Computed values

Compound  Space group  Case  Functional  Strain energy per atom [meV/atom]  Half-trace of the in-plane stress tensor (compression negative) [GPa]
In4PAs2Sb  Cm  -2.25% biaxial (001) strain at constant perpendicular cell length  DFT-PBEsol  13.50  -3.179